DFT results

Task: estimate the transition-state theory on ωB97M-V//r2SCAN+rVV10 result for (benzene)(1,3-cyclohexadiene)ruthenium adsorbed on a-SiO2 (4.1 OH/nm²) (1.45 nm² periodic slab, gas held at 10 Pa) (remark: not checked against measurements; one patch of a glass that a learned potential made; the slab has a lower form).
Answer: common logarithm of the fraction of sites occupied by the intact molecule at equilibrium at 250 °C, disregarding reactions -3.8

Task: estimate the transition-state theory on r2SCAN+rVV10 result for MoCl5 adsorbed on a full inhibitor layer of trimethoxy(propyl)silane (bound by Si(nPr)(OMe)3 + H* → SiC5H13O2* + CH4O; 1.8 per nm²), less one molecule per cell, on TiN(111) with θ(O) = 1 at the next N sites and θ(H) = 1/3 on top of the O (1.62 nm² periodic slab, gas held at 10 Pa) (remark: not checked against measurements; each molecule is taken to wait as the bound ion; the adsorbed precursor is ionized, so this holds only at about one per cell; with estimated vibrations).
Answer: common logarithm of the fraction of sites occupied by the intact molecule at equilibrium at 400 °C, disregarding reactions 0.0

Q: What does transition-state theory on optB88-vdW//r2SCAN+rVV10 give for N,N-dimethylaniline adsorbed on W(110) (clean surface) (1.13 nm² periodic slab, gas held at 10 Pa) (remark: not checked against measurements)?
A: The common logarithm of the fraction of sites occupied by the intact molecule at equilibrium at 250 °C, disregarding reactions is 0.0.

Q: What does transition-state theory on r2SCAN+rVV10 give for HfCl4 adsorbed on a full inhibitor layer of iodoethane (bound by EtI → C2H5* + I*; 2.7 per nm²), less one molecule per cell, on bare Cu(111) (1.48 nm² cell, gas at 10 Pa) (remark: not checked against measurements; with estimated vibrations)?
A: The common logarithm of the fraction of sites occupied by the intact molecule at equilibrium at 250 °C, disregarding reactions is -0.4.

Q: What does transition-state theory on r2SCAN+rVV10 give for tricarbonyl(trimethylenemethane)ruthenium adsorbed on a full inhibitor layer of pyridine (bound by pyridine + H* → C5H6N*; 1.4 per nm²), less one molecule per cell, on a-TiO2 (4.1 OH/nm²) (1.46 nm² periodic slab, gas held at 10 Pa) (remark: not checked against measurements; one patch of a glass that a learned potential made; with estimated vibrations)?
A: The common logarithm of the fraction of sites occupied by the intact molecule at equilibrium at 250 °C, disregarding reactions is -7.9.

Q: What does transition-state theory on r2SCAN+rVV10 give for Mo(CO)6 adsorbed on a full inhibitor layer of HCOOH (bound by HCOOH → CHO2* + ½ H2; 7.2 per nm²) on Mo(110) (clean surface) (1.54 nm² periodic slab, gas held at 10 Pa) (remark: not checked against measurements; with estimated vibrations)?
A: The common logarithm of the fraction of sites occupied by the intact molecule at equilibrium at 250 °C, disregarding reactions is -9.6.

Task: estimate the transition-state theory on r2SCAN+rVV10 result for dichlorobis(cyclopentadienyl)hafnium adsorbed on a full inhibitor layer of butanethiol (bound by BuSH → C4H9S* + ½ H2; 5.7 per nm²), less one molecule per cell, on Ru(0001) (clean surface) (1.57 nm² periodic slab, gas held at 10 Pa) (remark: not checked against measurements; with estimated vibrations).
Answer: common logarithm of the fraction of sites occupied by the intact molecule at equilibrium at 250 °C, disregarding reactions -8.8

Q: What does transition-state theory on rev-vdW-DF2//r2SCAN+rVV10 give for MoO2Cl2 adsorbed on a full inhibitor layer of 2,2,6,6-tetramethyl-3,5-heptanedione (enol) (bound by Hthd + NH2* → C11H19O2* + NH3; 1.7 per nm²) on a-Si3N4 with 4.3 NH2/nm² and 4.3 NH/nm² (1.16 nm² periodic slab, gas held at 10 Pa) (remark: not checked against measurements; one patch of a glass that a learned potential made; the slab has a lower form; with estimated vibrations)?
A: The common logarithm of the fraction of sites occupied by the intact molecule at equilibrium at 400 °C, disregarding reactions is -10.7.

Task: estimate the transition-state theory on optB88-vdW//r2SCAN+rVV10 result for MoF6 adsorbed on a full inhibitor layer of acetic acid (bound by AcOH + OH* → C2H3O2* + H2O; 5.4 per nm²), less one molecule per cell, on a-Al2O3 (7.2 OH/nm²) (1.11 nm² periodic slab, gas held at 10 Pa) (remark: not checked against measurements; one patch of a glass that a learned potential made; the reference layer relaxed to a lower form; the slab has a lower form; with estimated vibrations).
Answer: common logarithm of the fraction of sites occupied by the intact molecule at equilibrium at 400 °C, disregarding reactions -7.4

Q: What does transition-state theory on optB88-vdW//r2SCAN+rVV10 give for HfCl4 adsorbed on a full inhibitor layer of bis(dimethylamino)dimethylsilane (bound by SiMe2(NMe2)2 + H* → SiC4H12N* + C2H7N; 2.3 per nm²), less one molecule per cell, on hydroxylated m-ZrO2(-111) slab carrying 4.5 bridging OH per nm² (1.33 nm² periodic slab, gas held at 10 Pa) (remark: not checked against measurements; with estimated vibrations)?
A: The common logarithm of the fraction of sites occupied by the intact molecule at equilibrium at 250 °C, disregarding reactions is 0.0.

Task: estimate the transition-state theory on ωB97M-V//r2SCAN+rVV10 result for imidazole adsorbed on a-HfO2 (6.7 OH/nm²) (1.19 nm² periodic slab, gas held at 10 Pa) (remark: not checked against measurements; one patch of a glass that a learned potential made).
Answer: common logarithm of the fraction of sites occupied by the intact molecule at equilibrium at 250 °C, disregarding reactions 0.0

Task: estimate the transition-state theory on optB88-vdW//r2SCAN+rVV10 result for MoO2Cl2 adsorbed on a full inhibitor layer of (dimethylamino)trimethylsilane (bound by SiMe3(NMe2) + H* → SiC3H9* + C2H7N; 2.5 per nm²) on a-Si2N2O with NH2, OH and NH surface densities of 1.7, 3.4 and 3.4 nm⁻² (1.18 nm² periodic slab, gas held at 10 Pa) (remark: not checked against measurements; one patch of a glass that a learned potential made; the slab has a lower form; with estimated vibrations).
Answer: common logarithm of the fraction of sites occupied by the intact molecule at equilibrium at 400 °C, disregarding reactions -9.3